Simulation summary

Task: estimate the r2SCAN result for HfPtPb (space group F4̄3m) (constrained to the HfNiPb lattice).
Answer: ⟨d_NN⟩ 2.665 Å and average of the 8 shortest interatomic distances from the Pt site 2.665 Å

Q: What does r2SCAN give for HgHfPd (space group P4/nmm) (constrained to the MgHfPd lattice)?
A: The ⟨d_NN⟩ is 2.795 Å and the average of the 14 shortest interatomic distances from the Hg site is 3.115 Å.